solid Sc(acac)3 (molecular crystal, space group Pbca, 8 formula units per primitive cell, hypothetical packing copied from the V analogue) was studied in r²SCAN-D4//rev-vdW-DF2 (remark: the same calculation in rev-vdW-DF2 missed its lab check on differences between like compounds; melting and decomposition are ignored; this method overstates metal-organics' vapor pressures, on average over tenfold; a very soft mode may overstate the entropy and pressure), where its log10(p_vap/Pa) at 25 °C equals -2.4, its log10(p_vap/Pa) at 75 °C equals 0.8, its log10(p_vap/Pa) at 125 °C equals 3.2, its log10(p_vap/Pa) at 175 °C equals 5.1 and its equilibrium sublimation temperature at p = 1 Torr equals 373 K.

Within r²SCAN+rVV10//rev-vdW-DF2, solid Co(tBu-amd)2 (molecular crystal, space group Aea2, 2 formula units per primitive cell) (remark: the same calculation in rev-vdW-DF2 missed its lab check on differences between like compounds; melting and decomposition are ignored; a very soft mode may overstate the entropy and pressure) is found to have a log10(p_vap/Pa) at 25 °C of -2.7, a log10(p_vap/Pa) at 75 °C of 0.5, a log10(p_vap/Pa) at 125 °C of 2.9 and an equilibrium sublimation temperature at p = 1 Torr of 380 K.

Within r²SCAN+rVV10//rev-vdW-DF2, solid Ga(C3H9As)Br3 (C3H9As has SMILES C[As](C)C) (molecular crystal, SG P21/m, 2 f.u./primitive cell) (remark: the same calculation in rev-vdW-DF2 missed its lab check on differences between like compounds; melting and decomposition are ignored) is found to have a log10(p_vap/Pa) at 25 °C of -3.6, a log10(p_vap/Pa) at 100 °C of 0.3, a log10(p_vap/Pa) at 150 °C of 2.1, a log10(p_vap/Pa) at 200 °C of 3.5 and an equilibrium sublimation temperature at p = 1 Torr of 423 K.

Within r²SCAN-D4//rev-vdW-DF2, solid Hf(C8H13O3)4 (C8H13O3 has SMILES CC([O-])=CC(=O)OC(C)(C)C) (molecular solid, I41/a, 2 f.u. per primitive cell, assumed isostructural with the zirconium analogue) (remark: the same calculation in rev-vdW-DF2 missed its lab check on differences between like compounds; melting and decomposition are ignored; this method overstates metal-organics' vapor pressures, on average over tenfold; a very soft mode may overstate the entropy and pressure) is found to have a log10(p_vap/Pa) at 25 °C of -8.0, a log10(p_vap/Pa) at 200 °C of 2.9, a log10(p_vap/Pa) at 250 °C of 4.7, a log10(p_vap/Pa) at 300 °C of 6.2 and an equilibrium sublimation temperature at p = 1 Torr of 453 K.